{"formula": "chalcopyrite-type GeP2Zn", "xc": "r2SCAN", "combined compliance S11 + S12 (0 K) [1/TPa]": 7.19, "elastic compliance constant s13 at T = 0 K [1/TPa]": -3.13, "elastic compliance constant s33 at T = 0 K [1/TPa]": 10.2}
{"formula": "InGaAs2", "sg": "I-42d", "xc": "r2SCAN+rVV10", "combined compliance S11 + S12 (0 K) [1/TPa]": 10.2, "elastic compliance constant s13 at T = 0 K [1/TPa]": -5.21, "elastic compliance constant s33 at T = 0 K [1/TPa]": 15.7}
{"formula": "CoCrO4", "sg": "Cmcm", "xc": "r2SCAN+U", "elastic compliance constant s11 at T = 0 K [1/TPa]": 6.12, "elastic compliance constant s22 at T = 0 K [1/TPa]": 9.91, "elastic compliance constant s33 at T = 0 K [1/TPa]": 12.0, "elastic compliance constant s12 at T = 0 K [1/TPa]": -2.14, "elastic compliance constant s13 at T = 0 K [1/TPa]": -3.00, "elastic compliance constant s23 at T = 0 K [1/TPa]": -1.87}
{"formula": "mu-phase Fe6Ta7", "xc": "r2SCAN", "combined compliance S11 + S12 (0 K) [1/TPa]": 2.44, "elastic compliance constant s13 at T = 0 K [1/TPa]": -0.86, "elastic compliance constant s33 at T = 0 K [1/TPa]": 3.62}
{"formula": "wurtzite SeZn", "sg": "#186", "xc": "r2SCAN", "combined compliance S11 + S12 (0 K) [1/TPa]": 7.51, "elastic compliance constant s13 at T = 0 K [1/TPa]": -2.15, "elastic compliance constant s33 at T = 0 K [1/TPa]": 9.22}
{"formula": "CuS2Y", "sg": "#19", "xc": "r2SCAN", "elastic compliance constant s11 at T = 0 K [1/TPa]": 15.5, "elastic compliance constant s22 at T = 0 K [1/TPa]": 13.6, "elastic compliance constant s33 at T = 0 K [1/TPa]": 12.1, "elastic compliance constant s12 at T = 0 K [1/TPa]": -5.61, "elastic compliance constant s13 at T = 0 K [1/TPa]": -5.66, "elastic compliance constant s23 at T = 0 K [1/TPa]": -2.94}
{"formula": "ZrMnP", "sg": "Pnma", "xc": "r2SCAN", "elastic compliance constant s11 at T = 0 K [1/TPa]": 4.37, "elastic compliance constant s22 at T = 0 K [1/TPa]": 4.86, "elastic compliance constant s33 at T = 0 K [1/TPa]": 4.60, "elastic compliance constant s12 at T = 0 K [1/TPa]": -1.71, "elastic compliance constant s13 at T = 0 K [1/TPa]": -0.52, "elastic compliance constant s23 at T = 0 K [1/TPa]": -1.23}
{"formula": "ferroelectric LiNbO3", "sg": "#161", "xc": "r2SCAN", "combined compliance S11 + S12 (0 K) [1/TPa]": 4.56, "elastic compliance constant s13 at T = 0 K [1/TPa]": -1.25, "elastic compliance constant s33 at T = 0 K [1/TPa]": 4.98}
{"formula": "HfNiSi", "sg": "#62", "xc": "r2SCAN", "elastic compliance constant s11 at T = 0 K [1/TPa]": 3.82, "elastic compliance constant s22 at T = 0 K [1/TPa]": 4.66, "elastic compliance constant s33 at T = 0 K [1/TPa]": 4.09, "elastic compliance constant s12 at T = 0 K [1/TPa]": -1.14, "elastic compliance constant s13 at T = 0 K [1/TPa]": -0.73, "elastic compliance constant s23 at T = 0 K [1/TPa]": -1.64}
{"formula": "α-Ta2C", "sg": "P-3m1", "xc": "r2SCAN", "combined compliance S11 + S12 (0 K) [1/TPa]": 1.73, "elastic compliance constant s13 at T = 0 K [1/TPa]": -0.48, "elastic compliance constant s33 at T = 0 K [1/TPa]": 2.17}
{"formula": "BaY2O4", "sg": "Pnma", "xc": "r2SCAN", "elastic compliance constant s11 at T = 0 K [1/TPa]": 6.54, "elastic compliance constant s22 at T = 0 K [1/TPa]": 4.66, "elastic compliance constant s33 at T = 0 K [1/TPa]": 6.38, "elastic compliance constant s12 at T = 0 K [1/TPa]": -1.06, "elastic compliance constant s13 at T = 0 K [1/TPa]": -2.07, "elastic compliance constant s23 at T = 0 K [1/TPa]": -1.52}
{"formula": "InN2Sc3", "sg": "#194", "xc": "r2SCAN", "combined compliance S11 + S12 (0 K) [1/TPa]": 3.11, "elastic compliance constant s13 at T = 0 K [1/TPa]": -0.64, "elastic compliance constant s33 at T = 0 K [1/TPa]": 4.26}